We ran r2SCAN+rVV10 on the etch step *In + *PH + HF(g) + H2O(g) → *In-F + *PH-H + H2O(g) (HF splitting its H-F bond over In and PH, with H2O as the proton's relay) on InP(100)-(2×2), ending in P dimers with one H each (cell area 1.39 nm²) and found that its In-F distance at the transition state (a bond that the reaction forms) is 2.13 Å, its O-H distance at the transition state (a bond that the reaction forms) is 1.04 Å, its P-H distance at the transition state (a bond that the reaction forms) is 1.77 Å, its F-H distance at the transition state (a bond that the reaction breaks) is 1.39 Å, its O-H distance at the transition state (a bond that the reaction breaks) is 1.18 Å and its lower bound on the transition state's imaginary frequency is 576 cm-1. When the etch step *In + *OH + HF(g) → *In-F + H2O(g) (HF turning OH into H2O, with its F going to In) on amorphous InGaZnO$_4$ with a surface OH concentration of 6.9 × 10¹⁴ cm⁻² (cell area 1.16 nm²) is calculated with r2SCAN+rVV10 (remark: one patch of a glass that a learned potential made; the saddle covers only a later part of the step; the surface is metastable, as it has a lower form), the In-F distance at the transition state (a bond that the reaction forms) is 2.61 Å, the O-H distance at the transition state (a bond that the reaction forms) is 1.00 Å, the F-H distance at the transition state (a bond that the reaction breaks) is 1.56 Å, the O-In distance at the transition state (a bond that the reaction breaks) is 2.22 Å, the O-Zn distance at the transition state (a bond that the reaction breaks) is 3.53 Å and the lower bound on the transition state's imaginary frequency is 65 cm-1.